First-principles data

HSE12 run on sodium barium arsenide Na4BaAs2 (R-3m, #166) finished: calculated lowest direct bandgap = 1.413 eV
TASK run on GaAl4AsSb4 (Imm2), at 1 GPa finished: calculated lowest direct bandgap = 1.472 eV